Simulation summary

| compound | symmetry | functional | density [g/cm³] | cohesive energy [eV/atom] |
|---|---|---|---|---|
| TlCdVO₄ | Cm | r2SCAN | 5.34 | 4.60 |